Calculated properties

HSE06+SOC gives the In0.6875Ga0.3125As0.8125P0.1875/In0.4375Al0.5625As0.5P0.5 interface, strained to InP (001) a conduction band lineup (In0.4375Al0.5625As0.5P0.5 measured from In0.6875Ga0.3125As0.8125P0.1875) of 0.736 eV, a valence band lineup (In0.6875Ga0.3125As0.8125P0.1875 measured from In0.4375Al0.5625As0.5P0.5) of 0.354 eV, a calculated bandgap of In0.6875Ga0.3125As0.8125P0.1875 of 0.660 eV and a calculated bandgap of In0.4375Al0.5625As0.5P0.5 of 1.75 eV. r2SCAN+rVV10 with HSE06 band edges gives the Mg2SiO4(100) [Pnma]/Ga2O3(100) [C2/m] interface a valence band lineup (Mg2SiO4 measured from Ga2O3) of 0.194 eV and a conduction band lineup (Mg2SiO4 measured from Ga2O3) of 2.81 eV. r2SCAN+rVV10 with HSE06 band edges predicts that the PbS(100) [Fm-3m]/ZnSnAs2(100) [I-42d] interface has a valence band lineup (PbS measured from ZnSnAs2) of -0.302 eV and a conduction band lineup (PbS measured from ZnSnAs2) of -0.502 eV. r²SCAN predicts that Mo3Si on Si(111) has a specific interfacial energy of 1.17 J/m^2. r2SCAN+rVV10 gives CrO2(110) [P4_2/mnm] on a VH2(110) [Fm-3m] substrate, lattice match 2 a shortest interatomic distance across the interface of 1.79 angstrom and a Φ(CrO2) − Φ(VH2) of 2.18 eV. HSE06 predicts that barium tetrafluoroborate (#118) has a calculated minimum direct band gap of 10.08 eV. r2SCAN+rVV10 predicts that Li(110) on Ti-ended Ti2AlN(0001) (211 MAX structure) has a separation work of 2.21 J/m^2, an adhesion work (no more than twice the surface energy of the metal) of 1.10 J/m^2, a contact angle of 0 ° and an equilibrium interfacial distance d0 of 2.57 angstrom. r2SCAN+rVV10 with HSE06 band edges gives P2/c InTaO4(010) on I-42d CuBS2(101) a valence band lineup (InTaO4 measured from CuBS2) of -2.74 eV and a conduction band lineup (InTaO4 measured from CuBS2) of -0.118 eV.